a single C adatom on Re(0001) by r2SCAN+rVV10 => shortest adatom–Re bond length at the global-minimum site 1.97 Å, zad − z_top(clean) at the lowest-energy site 1.19 Å, Bader charge at the most stable site -1.01 e, absolute Hirshfeld spin moment of the adatom at its most stable site 0.00 μB, E(hcp) − E(fcc) 0.181 eV